Computed values

Compound	System	Functional	Remark	Result
amorphous Si3N4 with 4.3 NH2 and 4.3 NH per nm²	reaction [C5H7O2]* + RuO4 → [C5H7O2]O2RuO2* at a full inhibitor layer of acetylacetone (enol) (bound by Hacac + NH2* → C5H7O2* + NH3; 3.4 per nm²), less one molecule per cell,, 1.16 nm² cell	r2SCAN+rVV10	not checked against measurements; its edge-sharing tetrahedra may be unusually reactive; one patch of a glass that a learned potential made; the slab has a lower form	reaction energy (from the separated reactants to the adsorbed products) -1.77 eV
amorphous In-Ga-Zn oxide (In:Ga:Zn = 2:3:1)	O atom (bonded to 1 In, 1 Ga and 1 Zn; 3.82 Å from the defect) at an O vacancy (charge +2; the missing O was bonded to 2 Ga and 1 Zn; nearest metals Zn at 1.6 Å, Ga at 2.4 Å, Ga at 2.7 Å, Zn at 3.5 Å and Ga at 3.5 Å)	r2SCAN	such values missed their lab check; a learned potential made the glass	quadrupole coupling C_Q of ¹⁷O 3.88 MHz; field-gradient asymmetry η 0.70
TiO₂ (anatase, 8 f.u.) with Ti partially replaced by 1 Be and 2 Sb	lowest-energy configuration found, zero stress, space group P1	r2SCAN+rVV10	not checked against measurements	effective coordination number of Sb 5.9; largest displacement of Sb from its ideal site 0.08 Å; mean bond length of Be 1.572 Å; shortest bond of Be 1.549 Å; effective coordination number of Be 3; largest displacement of Be from its ideal site 0.88 Å
reaction Ta(N(CH3)2)4(NH2)* → Ta(HN(CH3)2)(N(CH3)2)3(NH)* on N-terminated ε-TaN(10-11)	-	rev-vdW-DF2	this method puts whole depositions too far uphill	reaction energy (each species adsorbed separately) -0.45 eV
a-Ga₂O₃	Ga atom (bonded to 5 O; 2.69 Å from the defect) at interstitial H (charge +1; as a hydroxyl; nearest metals Ga at 2.3 Å, Ga at 2.4 Å, Ga at 2.5 Å, Ga at 2.7 Å and Ga at 3.1 Å)	r2SCAN	not checked against measurements; a learned potential made the glass; without the cell's charged background, about 0.2 eV higher per unit of positive charge; with the core hole its sign may differ	initial-state Ga 1s binding-energy shift (relative to its element's mean in the defect-free film) 0.16 eV; initial-state Ga 1s binding-energy shift (relative to the same atom without the defect) 0.07 eV
TiSi₂(001) (Strukturbericht C54, clean surface)	Si atom (bonded to 2 H and 2 I) of intact adsorbed SiH2I2, 0.64 nm⁻² coverage	r2SCAN ΔSCF on r2SCAN+rVV10 geometries	its lab check passed, but had no case like this; the thin slab distorts; the surface is metastable, as it has a lower form; at best metastable, as a reacted form is lower	core-level Si 2p3/2 binding energy (from the Fermi level, calibrated to one measured line) 101.13 eV; core-level Si 2p3/2 binding-energy shift (relative to the substrate's own line) 2.15 eV; initial-state part of the Si 2p3/2 shift (relative to the substrate's own line) 2.46 eV; final-state (screening) part of the Si 2p3/2 shift (relative to the substrate's own line) -0.31 eV
elementary step RuO₄* → RuO₃* + O* on the Al termination of RuAl(100) at 22.3 nm⁻² Ru precoverage	simulation cell of 1.07 nm² in the surface plane	harmonic transition-state theory on rev-vdW-DF2	this method missed its lab check on clean surfaces' barriers; the surface itself rearranges; the layer rearranges into a lower form than its reference; the layer is metastable; may be too fast, as any rise to the separated fragments isn't counted	log10 of the reaction probability per collision from the gas (300 °C) 0.0
As1 Ga1	As_Ga-Hᵢ associate, charge +1, atom: As with 4 As at 2.48 to 3.05 Å, part of the defect	r2SCAN	-	Bader charge of As (ground state) 0.09 e; change in the Bader charge of As (from the perfect crystal) 0.76 e
amorphous In-Ga-Zn oxide (In:Ga:Zn = 4:1:1)	O atom (bonded to 3 In and 1 Zn at 2.14 to 2.19 Å) (the higher in coupling of 2 such), defect-free, quenched sample 2	r2SCAN with semicore states	such values missed their lab check; a learned potential made the glass	quadrupole coupling C_Q of ¹⁷O 3.33 MHz
OH-terminated m-ZrO₂(-111) (4.5 bridging OH nm⁻²)	C atom (in C2H5S; bonded to 2 H, C and S) of reacted EtSH (split into C2H5S (on Zr) and H (on O)), 0.75 nm⁻² coverage	HSE06 ΔSCF on r2SCAN+rVV10 geometries	not checked against measurements; other products may be lower	core-level C 1s binding-energy shift (relative to C bonded to 2 H, C and S in gaseous EtSH) -1.91 eV
Ir(111) whose terrace holds 8.8 O atoms per nm²	etch step *IrO + *O → IrO2(g) (the Ir is an adatom, and takes O from the terrace), lateral cell area of 1.02 nm²	RPBE//r2SCAN+rVV10	not checked against measurements; a structure isn't fully relaxed	reaction energy (to the adsorbed products, before desorption) -1.14 eV
Si	Au_Si-Sb_Si associate, net magnetization 2 μB (q = 0), 1 μB (q = -1)	HISS	the spin is unsure	mass-weighted displacement ΔQ between the charge states (0/-1) 2.66 amu^½ Å; largest displacement of an atom between the charge states (0/-1) 0.14 Å